First-principles data

Calculations on the gas-phase dissociation Mo(CO)(PH3) → Mo(CO) + PH3 with B2GP-PLYP-D3(BJ)//ωB97X-D3(BJ) (remark: not checked against measurements; a ground state's spin is unsure; the neutral has a lower form) yield a bond dissociation energy at 0 K of 1.51 eV. With LAK on r2SCAN geometries, we obtain for a Ga atom (bonded to 4 O; 3.18 Å from the defect) at an O vacancy (charge 0; the missing O was bonded to 1 Ga and 2 Zn; nearest metals Ga at 1.5 Å, Zn at 1.5 Å, Zn at 2.2 Å, Ga at 3.2 Å and Ga at 3.6 Å) in amorphous InGaZnO4 (remark: such values missed their lab check; a learned potential made the glass) a quadrupole coupling C_Q of ⁷¹Ga of -26.4 MHz. With r2SCAN+rVV10, we obtain for monoclinic (P21/c) Hf0.5Zr0.5O2 with In on 18.8% of the cation sites and compensating vacancies on 4.69% of the O sites (stress-free, one quasi-random Hf13Zr13In6O61 cell) a mean Born effective charge of In of 3.50 e, a mean Born effective charge of Hf of 5.02 e, a mean Born effective charge of Zr of 5.20 e and a mean Born effective charge of O of -2.52 e. Calculations on the gas-phase electron-impact dissociative ionization Ir(O)H2 + e⁻ → H⁺ + Ir(O)H + 2e⁻ with CCSD(T)//ωB97X-D3(BJ) (remark: not checked against measurements; some of this molecule's thresholds have a large triples correction) yield a thermochemical threshold energy at 0 K of 16.51 eV.